First-principles data

## amorphous In-Ga mixed oxide with a molar In-to-Ga ratio of 1:1, O atom (bonded to 1 In and 2 Ga at 1.83 to 2.15 Å), melt-quench model no. 1, without defects
r2SCAN with semicore states results
remark: such values missed their lab check; a learned potential made the glass
¹⁷O quadrupole coupling constant (C_Q): 5.56 MHz

## the gas-phase dissociative ionization e⁻ + Ru(CO)3(N2) → Ru(CO)2(N2)⁺ + CO + 2 e⁻
ωB97M-V//ωB97X-D3(BJ) results
remark: not checked against measurements; unsure, as CCSD(T) disagrees
thermodynamic threshold energy at 0 K: 8.57 eV

## amorphous phase of InGaZnO4 (270 K/ps quench), O atom (neighbours Zn at 1.90 Å (which has 5 O), Zn at 1.95 Å (4 O), Ga at 2.03 Å (6 O), In at 2.14 Å (6 O); 2.55 Å from the defect) at interstitial H (charge -1; as H on metal; nearest metals In at 1.8 Å, Zn at 2.0 Å, Zn at 2.5 Å, Ga at 3.2 Å and Zn at 3.2 Å)
HSE06 on r2SCAN geometries results
remark: such values missed their lab check; a learned potential made the glass; usually not the lowest form at this charge; includes a lasting rearrangement of the glass
¹⁷O quadrupole coupling constant (C_Q): -2.74 MHz
quadrupole asymmetry parameter η: 0.42

## three-reactant thermal ALD of molybdenum on the Mo(111) facet, with a MoO2Cl2 dose, then an O2 dose, then a H2 dose, doses: 10 Pa for 2 s then 100 Pa for 10 s then 100 Pa for 10 s, with 5 s purges
a mean-field microkinetic model on r2SCAN+rVV10//rev-vdW-DF2 (worse than guessing on published processes) results
remark: this model missed its lab check; saturation is unsure, as dense layers rebuild the surface; no growth of Mo, with solid MoO2 favoured; that may be false, as this functional puts deposition too far uphill
net Mo GPC at 100 °C: 0.00 atoms/nm²
net Mo GPC at 200 °C: 0.00 atoms/nm²
net Mo GPC at 300 °C: 0.00 atoms/nm²
net Mo GPC at 400 °C: 0.00 atoms/nm²

## ReAl6 [Cmcm], antisite disorder, degree of long-range order η = 0.00, 1 for perfect order, 0 for a random alloy
GGA-PBEsol results
remark: the perfect host distorts too; the lattice partly rebuilt itself on relaxing; a cell changed shape, which a film might not allow; not fully relaxed
atomic RMSD from ideal lattice sites: 0.88 Å
largest principal strain against the perfect crystal at equal volume (in any cell, uncertain by up to 2 points): 4.7 %

## gaseous Ga(NH2)⁺, doublet, cation of: amidogallium
ωB97X-D3(BJ) results
d(Ga–N): 2.355 Å

## free-standing TiO2(101) thin film (rutile, P42/mnm, 6 cation layers), without adsorbed species
r2SCAN+rVV10 results
remark: not checked against measurements
distance between cation planes 1 and 2, counting inward from the surface (average of top and bottom faces): 2.349 Å
distance between cation planes 2 and 3, counting inward from the surface (average of top and bottom faces): 2.562 Å
distance between cation planes 3 and 4, counting inward from the surface (average of top and bottom faces): 2.421 Å

## gaseous Ti(NHMe)4⁻, doublet, anion of: tetrakis(methylamido)titanium
ωB97X-D3(BJ) results
vibrational zero-point energy: 5.738 eV

## gas-phase protolysis CoCp2 + HCl → CoCpCl + CpH
r2SCAN-D4//ωB97X-D3(BJ) results
remark: the same calculation in ωB97M-V missed its lab check on transition metals' reaction enthalpies
ΔHr(T = 298 K): 42.7 kJ/mol

## reaction Al(N(CH3)2)2(EtCp)* → Al(N(CH3)2)2* + (EtCp)* on Al-terminated RuAl(100)
r2SCAN+rVV10//rev-vdW-DF2 results
remark: this method puts whole depositions too far uphill
ΔE of reaction with adsorbates at infinite separation: 0.28 eV

## a parallel bilayer of ZrSe2 midway between AbC AbC and AbC BcA stacking, sites lettered from the bottom, anions in capitals
LDA results
remark: not checked against measurements; rough, as the gap is nearly or fully closed
interlayer sliding energy measured from the AbC AbC registry: 45.01 meV per unit cell
perpendicular distance between facing atomic planes of neighbouring layers: 3.005 Å

## reaction SiBr3I* → SiBr2I* + Br* on Si-terminated ZrSi2(021) (axes c < a < b)
RPBE//rev-vdW-DF2 results
remark: the path may rise further; only an estimate, as no saddle converged; the reactant is unbound in this method, so this means little
activation energy from the adsorbed reactant: 0.11 eV

## the reaction CH3CH2CH2CH* → CH3CH2CH2C* + H* on Co(0001)
rev-vdW-DF2 results
remark: this method missed its lab check
activation energy from the adsorbed reactant: 0.09 eV

## PdTiSi [Pnma], relaxed using the r2SCAN functional, b the shortest axis and c the longest
LAK results
⟨vF⟩: 2.48 ×10⁵ m/s

## amorphous 4:2:3 indium-gallium-zinc oxide, Zn atom (bonded to 4 O; 3.87 Å from the defect) at interstitial H (charge -1; as H on metal; nearest metals Zn at 1.7 Å, In at 2.0 Å, Ga at 2.5 Å, Zn at 3.0 Å and In at 3.1 Å)
r²SCAN results
remark: such values missed their lab check; a learned potential made the glass; usually not the lowest form at this charge; includes a lasting rearrangement of the glass
C_Q(⁶⁷Zn): 22.2 MHz
quadrupole asymmetry parameter η: 0.59

## Ge–Sn bond cleavage in GeH2(OH)-SnH3 (a cluster model of GeSn) by HF in aqueous solution, 3 extra explicit H2O, [etchant] = 1 M, associative pathway
r2SCAN-D4/SMD//B3LYP-D4 results
remark: this method missed its lab check
Gibbs energy of activation at 25 °C taken as the largest increase from the reactants or any preceding minimum: 100.8 kJ/mol
log10 k (Eyring, per bond, k in s⁻¹, 25 °C, 1 M etchant): -4.9

## clean W(110), reaction HfCp(OMe)3 → HfC8H12O3* + H* + H* (in which further bonds part too; HfCp(OMe)3 = (cyclopentadienyl)trimethoxohafnium), surface cell area 1.13 nm², p = 10 Pa
transition-state theory on optB88-vdW//r2SCAN+rVV10 results
remark: r2SCAN+rVV10 missed its lab check on sticking probabilities; other bonds change too; with estimated vibrations
base-10 logarithm of the per-site net rate in s⁻¹ at 150 °C, assuming no competing reactions: 3.8
base-10 logarithm of the per-site net rate in s⁻¹ at 250 °C, assuming no competing reactions: 4.1
base-10 logarithm of the per-site net rate in s⁻¹ at 350 °C, assuming no competing reactions: 4.1
base-10 logarithm of the per-site net rate in s⁻¹ at 450 °C, assuming no competing reactions: 4.0

## formation of cyclo[C(O)CHCHCHCHCHCHCH]* and H* from cyclo[C(O)CH2CHCHCHCHCHCH]* on the Cu(111) facet
RPBE//rev-vdW-DF2 results
Ea,app (from the gas-phase reactant): 2.04 eV

## diamond cubic elemental silicon, migration of the Cr interstitial, path: the lowest for long-range travel, charge +1
HSE results
migration energy barrier: 0.76 eV

## reaction Ru(EtCp)(dmpd)(g) + 14 (CH3)2NNH2(g) → Ru(s) + 14 CH3NCH2(g) + 14 HCN(g) + 24 H2(g), dmpd: 2,4-dimethylpentadienyl
CCSD(T) with measured sublimation enthalpies results
enthalpy of reaction at 298 K: 17.40 eV

## O vacancy near the SiO2/Si0.75Ge0.25(001) interface, Si0.75Ge0.25 coherently strained to Si, site in the amorphous SiO2 film, 2.7 Å off interface 1, CN = 2 (Si)
HSE results
remark: one site in one model
total spin magnetization in charge state 0: 0.00 μ_B
d(Si–Si), shortest across the vacancy in the 0 charge state: 2.41 Å

## antiparallel bilayer of BN in Ab Ba stacking, atomic planes listed from the bottom, A/B/C for anions and a/b/c for cations
HSE06 on r2SCAN+rVV10 geometries results
remark: not checked against measurements
vacuum-aligned VBM (upper-side vacuum as zero, at 0.95 of the Γ-to-K path): -6.605 eV
contribution of layer 1 from the bottom to the valence band maximum: 50 %
contribution of layer 2 from the bottom to the valence band maximum: 50 %

## amorphous In-Ga mixed oxide with a molar In-to-Ga ratio of 1:5, Ga atom (bonded to 4 O; 3.55 Å from the defect) at an O vacancy (charge +2; the missing O was bonded to 3 Ga; nearest metals Ga at 2.1 Å, Ga at 2.6 Å, Ga at 2.7 Å, Ga at 3.1 Å and Ga at 3.4 Å)
r²SCAN results
remark: not checked against measurements; a learned potential made the glass; includes a lasting rearrangement of the glass; without the cell's charged background, about 0.2 eV higher per unit of positive charge; with the core hole its sign may differ
Ga 1s binding energy shift in the initial-state approximation, relative to the Ga mean in the pristine film: 0.06 eV
change in the atom's initial-state Ga 1s binding energy on introducing the defect: -0.06 eV

## β-ZrF4 (-111) surface, reaction Zr* + 4 F* + 2 CO(g) → Zr vacancy + ZrF4(CO)2(g) at a top Zr atom (originally bonded to 6 F), surface area of 1.80 nm² per cell
ωB97M-V//r2SCAN+rVV10 results
remark: not checked against measurements
net reaction energy per atom removed: 2.20 eV